Simulation summary

cyclo[C(CHC)CCCHCH] adsorbed on Ru (10$\bar{1}$5) pre-dosed with 8.9 O per nm², surface cell area 1.35 nm²; RPBE//rev-vdW-DF2 (remark: the same calculation in rev-vdW-DF2 missed its lab check on clean surfaces; the layer rearranges into a higher form than its reference, and a lower one may exist; the search may have missed a lower arrangement of the layer); formation energy (against CH4(g) and H2(g)) 11.18 eV; change in adsorption energy from the clean surface (positive if weaker) 1.98 eV
O interstitial near the SiO$_{2}$/4H-SiC(11$\bar{2}$0) interface, 0.4 Å into the amorphous SiO2 from interface 2, bonded to 1 C + 2 Si at charge 0, bonded to 2 Si at charge -2, Fermi level at the VBM of 4H-SiC, against O2 molecules; HISS (remark: one site in one model; its rebonding leaves an atom further out short of a bond; its depth differs with its charge; not checked against measurements); formation energy (charge -1) 2.65 eV
atomic O adsorbed on Ir(111) precovered with 3.9 CO per nm², 1.03 nm² cell; rev-vdW-DF2 (remark: this method missed its lab check on clean surfaces); formation energy (against H2O(g) and H2(g)) 0.45 eV; change in adsorption energy from the clean surface (positive if weaker) 0.01 eV
CH$_{2}$CC(ads) on Ni$_{2}$Al$_{3}$(10$\bar{1}$1) with Al termination; rev-vdW-DF2 (remark: this method missed its lab check); formation energy (against CH4(g) and H2(g)) 3.45 eV
interstitial O near the interface of SiO2 on GaN(1-100), 0.6 Å into the amorphous SiO2 from interface 1, bonded to 2 Si at charge 0, Fermi level at the VBM of GaN, against O2 molecules; r2SCAN (remark: one site in one model; the defect moves or rebonds away from this site; not checked against measurements); formation energy (charge 0) -1.42 eV
CH$_{3}$C(CH$_{3}$)CH$_{3}$(ads) on Si-terminated t-WSi$_{2}$(112) with preadsorbed Si (14.5 nm⁻²), surface cell area 1.24 nm²; RPBE//rev-vdW-DF2 (remark: the same calculation in rev-vdW-DF2 missed its lab check on clean surfaces; the surface itself rearranges; the layer rearranges into a lower form than its reference; an adsorbed state may be short-lived; the search may have missed a lower arrangement of the layer); formation energy (against CH4(g) and H2(g)) 2.34 eV; change in adsorption energy from the clean surface (positive if weaker) -0.18 eV
interstitial H atom near the interface of an Al$_{2}$O$_{3}$ layer on Ge(001), 2.2 Å into the amorphous Al2O3 from interface 2, the lower (001) face of Ge against Al2O3, bonded to 1 O at charge +1, bonded to 1 O at charge -1, Fermi level at the VBM of Ge, against H2 molecules; HSE06 (remark: one site in one model; not checked against measurements); formation energy (charge +1) -0.99 eV
single O vacancy near where Al$_{2}$O$_{3}$ meets the As-terminated (001) face of In$_{0.5}$Ga$_{0.5}$As, 1.8 Å into the amorphous Al2O3 from interface 1, the upper As-terminated (001) face of In0.5Ga0.5As against Al2O3, at a site bonded to 4 Al, Fermi level at the VBM of In0.5Ga0.5As, against O2 molecules; HSE06 (remark: one site in one model; not checked against measurements); formation energy (charge 0) 6.22 eV; formation energy (charge -1) 7.45 eV; formation energy (charge -2) 8.35 eV